Within transition-state theory on rev-vdW-DF2//r²SCAN+rVV10, the reaction CH3O3S* + H2O → MeSO3H + OH* at a full inhibitor layer of methanesulfonic acid (bound by MeSO3H → CH3SO3* + ½ H2; 5.7 per nm²) on bare Ru(0001) (1.57 nm² cell, gas at 10 Pa) (remark: r2SCAN+rVV10 missed its lab check on layers' densities and losses; the loss may only thin the layer; the reference surface relaxed to a lower form; the top comes before the co-reactant splits) is found to have a log10(net TOF / s⁻¹) at 150 °C, without competing reactions of -26.8, a log10(net TOF / s⁻¹) at 250 °C, without competing reactions of -21.6, a log10(net TOF / s⁻¹) at 350 °C, without competing reactions of -18.0 and a log10(net TOF / s⁻¹) at 450 °C, without competing reactions of -15.5.

The reaction Cl* + Hf(MeCp)2Me(OMe) → OMe* + Hf(MeCp)2MeCl (Hf(MeCp)2Me(OMe) = methoxo(methyl)bis(methylcyclopentadienyl)hafnium) on chlorinated (1̄11) face of monoclinic-phase HfO₂ with 2.3 singly coordinated and 6.9 bridging Cl ligands per nm² (1.31 nm² cell, gas at 10 Pa) was studied in transition-state theory on optB88-vdW//r²SCAN+rVV10 (remark: r2SCAN+rVV10 missed its lab check on sticking probabilities; includes the strain of a crowded layer; with estimated vibrations), where its log10(net TOF / s⁻¹) at 150 °C, without competing reactions equals -15.2, its log10(net TOF / s⁻¹) at 250 °C, without competing reactions equals -13.1, its log10(net TOF / s⁻¹) at 350 °C, without competing reactions equals -11.6 and its log10(net TOF / s⁻¹) at 450 °C, without competing reactions equals -10.6.

Within transition-state theory on optB88-vdW//r²SCAN+rVV10, the reaction CCTBA → Co2(CO)6* + C6H10* (CCTBA = dicobalt hexacarbonyl tert-butylacetylene) at a full inhibitor layer of aniline (bound by aniline → C6H6N* + ½ H2; 4.5 per nm²), less one molecule per cell, on clean (100) surface of TiN (1.78 nm² cell, gas at 10 Pa) (remark: not checked against measurements; from a constrained structure, not a true saddle; its electronic state is in doubt; the final products' energy is unknown; the inhibitors move aside, over an unknown barrier; with estimated vibrations) is found to have a log10(net TOF / s⁻¹) at 150 °C, without competing reactions of -54.2, a log10(net TOF / s⁻¹) at 250 °C, without competing reactions of -44.2 and a log10(net TOF / s⁻¹) at 350 °C, without competing reactions of -37.5.

Within transition-state theory on rev-vdW-DF2//r²SCAN+rVV10, the reaction C2F3O2* + H2O → CF3COOH + OH* at a full inhibitor layer of CF3COOH (bound by CF3COOH → C2O2F3* + ½ H2; 6.1 per nm²) on clean copper (111) surface (1.48 nm² cell, gas at 10 Pa) (remark: r2SCAN+rVV10 missed its lab check on layers' densities and losses; includes a rearrangement of the surface) is found to have a log10(net TOF / s⁻¹) at 150 °C, without competing reactions of 0.2, a log10(net TOF / s⁻¹) at 250 °C, without competing reactions of 0.3, a log10(net TOF / s⁻¹) at 350 °C, without competing reactions of 0.4 and a log10(net TOF / s⁻¹) at 450 °C, without competing reactions of 0.5.